DFT results

crystal, case, functional, remark, "core-level Ti 2p3/2 binding energy (from the Fermi level, calibrated to one measured line) [eV]"
"bare, unpassivated (001) surface of the C54 polymorph of TiSi2", "surface Ti atom (bonded to 8 Si, and to N of the adsorbate; 0.1 Å above the adsorbate-free surface's top heavy atom) beside reacted HfCp(NMe2)3 (split into C6H18HfN3 (on Si and Ti) and C5H5 (on Ti)), θ = 0.64 nm⁻²", r2SCAN ΔSCF on r2SCAN+rVV10 geometries, "its lab check passed, but had no case like this; the thin slab distorts; the surface is metastable, as it has a lower form; its calibration, in a metal, may not carry over; other products may be lower", 453.96
clean (100) surface of TiN, "surface Ti atom (bonded to 5 N, and to C of the adsorbate; 0.1 Å above the adsorbate-free surface's top heavy atom) beside the adsorbed product of the step GaMe3 → GaMe2* + Me*, θ = 0.86 nm⁻²", r2SCAN ΔSCF on r2SCAN+rVV10 geometries, "its lab check passed, but had no case like this; the program warned about the relaxation's electronic state; its calibration, in a metal, may not carry over; the product may have lower forms", 455.15